Task: estimate the LAK + Boltzmann transport with a constant mean free path result for AgCdSb (space group F-43m, no. 216) (r2SCAN lattice parameters and atomic positions) (remark: not checked against measurements; without dispersion, so weakly bound layers or chains may lie too far apart).
Answer: transverse orbital magnetoresistance Δρ/ρ at Bλ = 100 T nm (averaged over three axes) 1.5 %, transverse orbital magnetoresistance Δρ/ρ at Bλ = 1000 T nm (averaged over three axes) 47 %, orbital contribution to the longitudinal magnetoresistance at Bλ = 100 T nm, averaged over x, y and z 1.2 % and orbital contribution to the longitudinal magnetoresistance at Bλ = 1000 T nm, averaged over x, y and z 19 %

Task: estimate the HSE06 + Boltzmann transport with a constant mean free path result for Li4RhH5 (space group I4/mmm, no. 139) (r2SCAN lattice parameters and atomic positions) (remark: not checked against measurements).
Answer: transverse orbital magnetoresistance Δρ/ρ at Bλ = 100 T nm (averaged over three axes) 0.44 %, transverse orbital magnetoresistance Δρ/ρ at Bλ = 1000 T nm (averaged over three axes) 20 %, orbital contribution to the longitudinal magnetoresistance at Bλ = 100 T nm, averaged over x, y and z 0.16 % and orbital contribution to the longitudinal magnetoresistance at Bλ = 1000 T nm, averaged over x, y and z 4.7 %

Q: What does r2SCAN + Boltzmann transport with a constant mean free path give for Hf3Ni4Ge4 (space group Immm, no. 71) (r2SCAN-relaxed structure, a < b < c) (remark: not checked against measurements)?
A: The transverse orbital magnetoresistance Δρ/ρ at Bλ = 100 T nm (averaged over three axes) is 2.0 %, the transverse orbital magnetoresistance Δρ/ρ at Bλ = 1000 T nm (averaged over three axes) is 65 %, the orbital contribution to the longitudinal magnetoresistance at Bλ = 100 T nm, averaged over x, y and z is 0.58 % and the orbital contribution to the longitudinal magnetoresistance at Bλ = 1000 T nm, averaged over x, y and z is 11 %.

Q: What does LAK + Boltzmann transport with a constant mean free path give for CaMgPd (space group Pnma, no. 62) (r2SCAN cell and atomic positions, with c > a > b) (remark: not checked against measurements)?
A: The transverse orbital magnetoresistance Δρ/ρ at Bλ = 100 T nm (averaged over three axes) is 3.4 %, the transverse orbital magnetoresistance Δρ/ρ at Bλ = 1000 T nm (averaged over three axes) is 62 %, the orbital contribution to the longitudinal magnetoresistance at Bλ = 100 T nm, averaged over x, y and z is 1.8 % and the orbital contribution to the longitudinal magnetoresistance at Bλ = 1000 T nm, averaged over x, y and z is 26 %.

Task: estimate the HSE06 + Boltzmann transport with a constant mean free path result for Mg5In2 (space group Ibam, no. 72) (DFT-r2SCAN optimised structure, c_0 < a_0 < b_0) (remark: not checked against measurements).
Answer: transverse orbital magnetoresistance Δρ/ρ at Bλ = 100 T nm (averaged over three axes) 4.6 %, transverse orbital magnetoresistance Δρ/ρ at Bλ = 1000 T nm (averaged over three axes) 78 %, orbital contribution to the longitudinal magnetoresistance at Bλ = 100 T nm, averaged over x, y and z 2.4 % and orbital contribution to the longitudinal magnetoresistance at Bλ = 1000 T nm, averaged over x, y and z 27 %

Q: What does r2SCAN + Boltzmann transport with a constant mean free path give for Heusler LuCu2In (r2SCAN lattice parameters and atomic positions) (remark: not checked against measurements)?
A: The transverse orbital magnetoresistance Δρ/ρ at Bλ = 100 T nm (averaged over three axes) is 1.3 %, the transverse orbital magnetoresistance Δρ/ρ at Bλ = 1000 T nm (averaged over three axes) is 47 %, the orbital contribution to the longitudinal magnetoresistance at Bλ = 100 T nm, averaged over x, y and z is 0.81 % and the orbital contribution to the longitudinal magnetoresistance at Bλ = 1000 T nm, averaged over x, y and z is 14 %.

Q: What does LAK + Boltzmann transport with a constant mean free path give for ZrAl3-type Pd3In (space group I4/mmm) (r2SCAN structure) (remark: not checked against measurements)?
A: The transverse orbital magnetoresistance Δρ/ρ at Bλ = 100 T nm (averaged over three axes) is 2.9 %, the transverse orbital magnetoresistance Δρ/ρ at Bλ = 1000 T nm (averaged over three axes) is 69 %, the orbital contribution to the longitudinal magnetoresistance at Bλ = 100 T nm, averaged over x, y and z is 1.7 % and the orbital contribution to the longitudinal magnetoresistance at Bλ = 1000 T nm, averaged over x, y and z is 43 %.

Task: estimate the LAK + Boltzmann transport with a constant mean free path result for Hf4CuSi4 (space group C2/m) (r2SCAN structure, axes b < c < a) (remark: not checked against measurements).
Answer: transverse orbital magnetoresistance Δρ/ρ at Bλ = 100 T nm (averaged over three axes) 1.5 %, transverse orbital magnetoresistance Δρ/ρ at Bλ = 1000 T nm (averaged over three axes) 45 %, orbital contribution to the longitudinal magnetoresistance at Bλ = 100 T nm, averaged over x, y and z 0.95 % and orbital contribution to the longitudinal magnetoresistance at Bλ = 1000 T nm, averaged over x, y and z 26 %

Q: What does LAK + Boltzmann transport with a constant mean free path give for B19 WIr (r2SCAN cell and atomic positions, with c > a > b) (remark: not checked against measurements)?
A: The transverse orbital magnetoresistance Δρ/ρ at Bλ = 100 T nm (averaged over three axes) is 0.84 %, the transverse orbital magnetoresistance Δρ/ρ at Bλ = 1000 T nm (averaged over three axes) is 22 %, the orbital contribution to the longitudinal magnetoresistance at Bλ = 100 T nm, averaged over x, y and z is 0.26 % and the orbital contribution to the longitudinal magnetoresistance at Bλ = 1000 T nm, averaged over x, y and z is 5.5 %.

Task: estimate the r2SCAN + Boltzmann transport with a constant mean free path result for CsCu4S3 (space group P4/mmm, no. 123) (r2SCAN lattice parameters and atomic positions) (remark: not checked against measurements).
Answer: transverse orbital magnetoresistance Δρ/ρ at Bλ = 100 T nm (averaged over three axes) 1.4 %, transverse orbital magnetoresistance Δρ/ρ at Bλ = 1000 T nm (averaged over three axes) 45 %, orbital contribution to the longitudinal magnetoresistance at Bλ = 100 T nm, averaged over x, y and z 0.42 % and orbital contribution to the longitudinal magnetoresistance at Bλ = 1000 T nm, averaged over x, y and z 7.1 %

Task: estimate the r2SCAN + Boltzmann transport with a constant mean free path result for shandite-type Rh3Pb2S2 (r2SCAN lattice parameters and atomic positions) (remark: not checked against measurements).
Answer: transverse orbital magnetoresistance Δρ/ρ at Bλ = 100 T nm (averaged over three axes) 1.6 %, transverse orbital magnetoresistance Δρ/ρ at Bλ = 1000 T nm (averaged over three axes) 44 %, orbital contribution to the longitudinal magnetoresistance at Bλ = 100 T nm, averaged over x, y and z 1.1 % and orbital contribution to the longitudinal magnetoresistance at Bλ = 1000 T nm, averaged over x, y and z 28 %

Task: estimate the r2SCAN + Boltzmann transport with a constant mean free path result for perovskite-type ScRh3B (r2SCAN lattice parameters and atomic positions) (remark: not checked against measurements).
Answer: transverse orbital magnetoresistance Δρ/ρ at Bλ = 100 T nm (averaged over three axes) 0.94 %, transverse orbital magnetoresistance Δρ/ρ at Bλ = 1000 T nm (averaged over three axes) 26 %, orbital contribution to the longitudinal magnetoresistance at Bλ = 100 T nm, averaged over x, y and z 0.78 % and orbital contribution to the longitudinal magnetoresistance at Bλ = 1000 T nm, averaged over x, y and z 20 %

Q: What does HSE06 + Boltzmann transport with a constant mean free path give for Rh3Te8 (space group R-3, no. 148) (r2SCAN lattice parameters and atomic positions) (remark: not checked against measurements; without dispersion, so weakly bound layers or chains may lie too far apart)?
A: The transverse orbital magnetoresistance Δρ/ρ at Bλ = 100 T nm (averaged over three axes) is 0.60 %, the transverse orbital magnetoresistance Δρ/ρ at Bλ = 1000 T nm (averaged over three axes) is 23 %, the orbital contribution to the longitudinal magnetoresistance at Bλ = 100 T nm, averaged over x, y and z is 0.42 % and the orbital contribution to the longitudinal magnetoresistance at Bλ = 1000 T nm, averaged over x, y and z is 11 %.

Q: What does LAK + Boltzmann transport with a constant mean free path give for CaBe2Ge2-type YIr2Si2 (r2SCAN lattice parameters and atomic positions) (remark: not checked against measurements)?
A: The transverse orbital magnetoresistance Δρ/ρ at Bλ = 100 T nm (averaged over three axes) is 1.6 %, the transverse orbital magnetoresistance Δρ/ρ at Bλ = 1000 T nm (averaged over three axes) is 48 %, the orbital contribution to the longitudinal magnetoresistance at Bλ = 100 T nm, averaged over x, y and z is 0.50 % and the orbital contribution to the longitudinal magnetoresistance at Bλ = 1000 T nm, averaged over x, y and z is 8.7 %.

Q: What does LAK + Boltzmann transport with a constant mean free path give for CaCo2Si2 (space group I4/mmm, no. 139) (r2SCAN lattice parameters and atomic positions) (remark: not checked against measurements)?
A: The transverse orbital magnetoresistance Δρ/ρ at Bλ = 100 T nm (averaged over three axes) is 0.33 %, the transverse orbital magnetoresistance Δρ/ρ at Bλ = 1000 T nm (averaged over three axes) is 12 %, the orbital contribution to the longitudinal magnetoresistance at Bλ = 100 T nm, averaged over x, y and z is 0.11 % and the orbital contribution to the longitudinal magnetoresistance at Bλ = 1000 T nm, averaged over x, y and z is 5.5 %.

Task: estimate the HSE06 + Boltzmann transport with a constant mean free path result for LaPdPb (space group P-62m, no. 189) (r2SCAN lattice parameters and atomic positions) (remark: not checked against measurements).
Answer: transverse orbital magnetoresistance Δρ/ρ at Bλ = 100 T nm (averaged over three axes) 0.96 %, transverse orbital magnetoresistance Δρ/ρ at Bλ = 1000 T nm (averaged over three axes) 50 %, orbital contribution to the longitudinal magnetoresistance at Bλ = 100 T nm, averaged over x, y and z 0.15 % and orbital contribution to the longitudinal magnetoresistance at Bλ = 1000 T nm, averaged over x, y and z 3.4 %

Q: What does PBEsol + Boltzmann transport with a constant mean free path give for B2 ScRh (space group Pm-3m, no. 221) (r2SCAN lattice parameters and atomic positions) (remark: not checked against measurements)?
A: The transverse orbital magnetoresistance Δρ/ρ at Bλ = 100 T nm (averaged over three axes) is 3.1 %, the transverse orbital magnetoresistance Δρ/ρ at Bλ = 1000 T nm (averaged over three axes) is 63 %, the orbital contribution to the longitudinal magnetoresistance at Bλ = 100 T nm, averaged over x, y and z is 0.29 % and the orbital contribution to the longitudinal magnetoresistance at Bλ = 1000 T nm, averaged over x, y and z is 3.0 %.

Q: What does r2SCAN + spin-orbit coupling + Boltzmann transport with a constant mean free path give for CaRh2P2 (space group I4/mmm, no. 139) (r2SCAN lattice parameters and atomic positions) (remark: not checked against measurements)?
A: The transverse orbital magnetoresistance Δρ/ρ at Bλ = 100 T nm (averaged over three axes) is 1.5 %, the transverse orbital magnetoresistance Δρ/ρ at Bλ = 1000 T nm (averaged over three axes) is 57 %, the orbital contribution to the longitudinal magnetoresistance at Bλ = 100 T nm, averaged over x, y and z is 0.63 % and the orbital contribution to the longitudinal magnetoresistance at Bλ = 1000 T nm, averaged over x, y and z is 13 %.

Q: What does PBEsol + Boltzmann transport with a constant mean free path give for BaNb7O9 (space group P4/mmm) (r2SCAN structure) (remark: not checked against measurements)?
A: The transverse orbital magnetoresistance Δρ/ρ at Bλ = 100 T nm (averaged over three axes) is 1.7 %, the transverse orbital magnetoresistance Δρ/ρ at Bλ = 1000 T nm (averaged over three axes) is 55 %, the orbital contribution to the longitudinal magnetoresistance at Bλ = 100 T nm, averaged over x, y and z is 0.71 % and the orbital contribution to the longitudinal magnetoresistance at Bλ = 1000 T nm, averaged over x, y and z is 7.5 %.

Q: What does PBEsol + Boltzmann transport with a constant mean free path give for LuCuSn (space group P63/mmc, no. 194) (r2SCAN lattice parameters and atomic positions) (remark: not checked against measurements)?
A: The transverse orbital magnetoresistance Δρ/ρ at Bλ = 100 T nm (averaged over three axes) is 1.4 %, the transverse orbital magnetoresistance Δρ/ρ at Bλ = 1000 T nm (averaged over three axes) is 45 %, the orbital contribution to the longitudinal magnetoresistance at Bλ = 100 T nm, averaged over x, y and z is 0.34 % and the orbital contribution to the longitudinal magnetoresistance at Bλ = 1000 T nm, averaged over x, y and z is 7.1 %.

Q: What does PBEsol + Boltzmann transport with a constant mean free path give for Y2CdGe2 (space group P4/mbm, no. 127) (r2SCAN lattice parameters and atomic positions) (remark: not checked against measurements)?
A: The transverse orbital magnetoresistance Δρ/ρ at Bλ = 100 T nm (averaged over three axes) is 2.2 %, the transverse orbital magnetoresistance Δρ/ρ at Bλ = 1000 T nm (averaged over three axes) is 52 %, the orbital contribution to the longitudinal magnetoresistance at Bλ = 100 T nm, averaged over x, y and z is 0.92 % and the orbital contribution to the longitudinal magnetoresistance at Bλ = 1000 T nm, averaged over x, y and z is 16 %.

Task: estimate the HSE06 + Boltzmann transport with a constant mean free path result for Rh5Ge3 (space group Pbam, no. 55) (DFT-r2SCAN optimised structure, c_0 < a_0 < b_0) (remark: not checked against measurements).
Answer: transverse orbital magnetoresistance Δρ/ρ at Bλ = 100 T nm (averaged over three axes) 2.7 %, transverse orbital magnetoresistance Δρ/ρ at Bλ = 1000 T nm (averaged over three axes) 58 %, orbital contribution to the longitudinal magnetoresistance at Bλ = 100 T nm, averaged over x, y and z 1.2 % and orbital contribution to the longitudinal magnetoresistance at Bλ = 1000 T nm, averaged over x, y and z 24 %

Q: What does r2SCAN + spin-orbit coupling + Boltzmann transport with a constant mean free path give for ZrPtSi (space group Pnma, no. 62) (r2SCAN cell and atomic positions, with c > a > b) (remark: not checked against measurements; its Fermi surface is small, so slight doping could change this greatly)?
A: The transverse orbital magnetoresistance Δρ/ρ at Bλ = 100 T nm (averaged over three axes) is 5.0 %, the transverse orbital magnetoresistance Δρ/ρ at Bλ = 1000 T nm (averaged over three axes) is 160 %, the orbital contribution to the longitudinal magnetoresistance at Bλ = 100 T nm, averaged over x, y and z is 0.85 % and the orbital contribution to the longitudinal magnetoresistance at Bλ = 1000 T nm, averaged over x, y and z is 11 %.

Task: estimate the r2SCAN + spin-orbit coupling + Boltzmann transport with a constant mean free path result for Ta2Be17 (space group R-3m, no. 166) (r2SCAN lattice parameters and atomic positions) (remark: not checked against measurements).
Answer: transverse orbital magnetoresistance Δρ/ρ at Bλ = 100 T nm (averaged over three axes) 1.6 %, transverse orbital magnetoresistance Δρ/ρ at Bλ = 1000 T nm (averaged over three axes) 43 %, orbital contribution to the longitudinal magnetoresistance at Bλ = 100 T nm, averaged over x, y and z 1.0 % and orbital contribution to the longitudinal magnetoresistance at Bλ = 1000 T nm, averaged over x, y and z 34 %